DFT results

- NaBaHgBi [#216], (111) plane strained biaxially by +0.5%: GW (G0W0 from r2SCAN) computed smallest direct gap 1.221 eV
- Pb₂Ti₄O₉F₂ [#12], (010) plane strained biaxially by -2%: PBE0 computed smallest direct gap 4.751 eV
- BaAg₂SiO₃Se [#35]: GLLB-SC computed smallest direct gap 1.239 eV
- LiScHf₂O₆ [#146]: evGW@r2SCAN computed smallest direct gap 7.898 eV
- BaSrCdP₂ [#36], lattice parameters set to BaSrZnP₂ values: DFT-HSE06 computed smallest direct gap 1.657 eV
- Pb₆S₂SeTe₃ [#47]: DFT-HSE06 computed smallest direct gap 0.502 eV
- Al₃NO₇ [#160]: DFT (LDA) computed smallest direct gap 2.639 eV
- TlC4O2F2 [P-1]: DFT-r2SCAN computed smallest direct gap 3.324 eV